Compound; Symmetry; Case; Theory; Remark; Result
HfRuRh2B; P4/mmm; 99Ru Mössbauer spectrum; DFT-r2SCAN; -; "Ru isomer shift relative to Ru metal -0.31 mm/s; Ru quadrupole coupling constant -0.47 mm/s; principal EFG component Vzz at the Ru site -6.10 ×10²¹ V/m²; electric field gradient asymmetry η at the ruthenium nucleus 0.00"
Rb3TbEr2S6; C2/m; -; r²SCAN+rVV10; -; "hole mass along the b-axis 0.64 m_e; mh* along a 0.64 m_e; out-of-plane hole effective mass (⊥ ab) 4.5 m_e"
Au3Ba2PtSb4; P-4m2, tetragonal; -; r²SCAN+rVV10; -; "N_5d(EF) of Ba in states/(eV·Ba atom) 0.31; N_5d(EF) of Pt in states/(eV·Pt atom) 0.44; N_5d(EF) of Au in states/(eV·Au atom) 0.12; N_5s(EF) of Sb in states/(eV·Sb atom) 0.036; N_5p(EF) of Sb in states/(eV·Sb atom) 0.48"
IrSiTa; P2_1/m, monoclinic; -; DFT-r2SCAN; -; "CIELAB lightness 78; a* value -1; CIELAB b* (+ yellow, − blue) 2; chroma C* 2"
Ti5CoSb3; P63/mcm; -; DFT-r2SCAN; With all its spins parallel, the crystal lies 4.5 meV per spin above this order in r2SCAN, which is far less than in the model. So its spins don't follow the model, and none of these values can be relied on; avg. spin mag. moment per Co (own + induced) 1.3 Bohr magnetons
CsRbPtH2; R3m; -; r²SCAN+rVV10; -; "average Cs Bader charge 0.74 e; average Rb Bader charge 0.79 e; average Pt Bader charge -0.73 e; average H Bader charge -0.40 e"
Cl5Cs2FOs; I4mm, tetragonal; -; r²SCAN+rVV10; -; "principal EFG component Vzz at the Cs site -3.52 ×10²¹ V/m²; electric field gradient asymmetry η at the cesium nucleus 0.98; modulus of the cesium nuclear quadrupole coupling e²Qq/h 0.292 MHz; highest Cs NQR frequency 0.056 MHz; principal EFG component Vzz at the F site 12.7 ×10²¹ V/m²; electric field gradient asymmetry η at the fluorine nucleus 0.00"
KAg2PS4; I-42m; -; r²SCAN shifted to the HSE06 gap; -; "refractive index at 589 nm (E ⊥ c) 2.46; index of refraction along c at a wavelength of 589 nm 2.31"
GaLiPdZr; F-43m, cubic; -; DFT-HSE06; -; calculated bandgap 1.11 eV
AgInGa2Br8; P-3; -; r²SCAN+rVV10; -; "ΔE_hull 19 meV per atom; cohesive energy of the solid 2.81 eV per atom; volumetric mass density 4.56 g cm⁻³"
CoSn8; P-62m; -; DFT-r2SCAN; -; mean atomic volume 25.2 Å^3/atom
N4OSr8; F-43m, cubic; -; r²SCAN+rVV10; -; "principal EFG component Vzz at the O site 0.00 ×10²¹ V/m²; principal EFG component Vzz at the N site -1.17 ×10²¹ V/m²; electric field gradient asymmetry η at the nitrogen nucleus 0.00; modulus of the nitrogen nuclear quadrupole coupling e²Qq/h 0.579 MHz; highest N NQR frequency 0.434 MHz"
AlAuTi2; P4/mmm, tetragonal; -; DFT-r2SCAN; metallic, and in good metals electrons carry most of the heat; "ratio of bulk modulus to shear modulus 2.20; longitudinal sound velocity 5.21 km/s; transverse wave speed cT 2.77 km/s; Debye-averaged speed of sound 3.10 km/s; θD 363 K; lower limit of lattice thermal conductivity 0.93 W/mK"
FNa3O9Si3Sn; C2/m, monoclinic; -; DFT-r2SCAN; -; "shortest Si–O bond length 1.61 Å; shortest Sn–O bond length 2.05 Å; shortest Na–F bond length 2.13 Å"
MnRh4Sn2; R-3m, rhombohedral; -; DFT-r2SCAN; -; "shortest Rh–Sn bond length 2.62 Å; shortest Mn–Rh bond length 2.65 Å"
B2C2Mo3Zr; Amm2, orthorhombic; -; DFT-r2SCAN; -; carbon 2p band centre (filled states only, Fermi level at zero) -4.31 eV
BaIn4Pt; Pmma, orthorhombic; -; DFT-r2SCAN; -; "width of the energy range where the principal components of Re ε differ in sign 0.00 eV; average interband contribution to Im(ε) in the 800–2500 nm range 38"
Zr4MnNi; I422; -; DFT-r2SCAN; -; "principal EFG component Vzz at the Zr site -7.17 ×10²¹ V/m²; electric field gradient asymmetry η at the zirconium nucleus 0.71; modulus of the zirconium nuclear quadrupole coupling e²Qq/h 30.5 MHz; highest Zr NQR frequency 8.47 MHz; principal EFG component Vzz at the Mn site 2.22 ×10²¹ V/m²; electric field gradient asymmetry η at the manganese nucleus 0.86"
AlIn2La3; P-3m1, trigonal; -; DFT-r2SCAN; -; calculated bandgap 0.00 eV
KNpS2; R-3m, rhombohedral; -; r²SCAN+rVV10; -; spontaneous magnetization 0.43 T
Si4Ti2Y; Immm, orthorhombic; -; DFT-r2SCAN; -; bulk modulus 124 GPa
Cu3O6RaSmSr; P4mm, tetragonal; -; DFT-HSE06; 4f levels left out; calculated bandgap 1.93 eV
Mn2O12S3; C2/c, monoclinic; -; r²SCAN+U; -; "effective mass of electrons at an angle of 14° to the normal of the (100) plane 0.76 m_e; me*[010] 3.5 m_e; effective electron mass at 14° to the c direction 15 m_e"
AgF6FeZn; P-31c, trigonal; -; r²SCAN+U; -; "occupation n_2p per F atom 5.7; fluorine 2p band centre (filled states only, valence band top at zero) -4.35 eV"